First-principles data

r2SCAN+rVV10 predicts that an N atom (in C2H6N; bonded to 2 C, and to Si of the surface) of reacted Sn(NMe2)4 (split into C4H12N2Sn (with no bond to the surface), C2H6N (on Si) and C3H9N (with CH3 from the slab, with no bond to the surface)) on α-cristobalite SiO2(101) surface with 2.4 OSi(CH3)3 and 2.4 OH groups per nm² (coverage 0.61 per nm²) (remark: one of several forms of this termination; other products may be lower) has a shortest bond length N-C of 1.46 Å, a longest bond length N-C of 1.47 Å, a bond length N-Si (to the surface) of 1.73 Å and a height above the adsorbate-free surface's top heavy atom of -0.6 Å.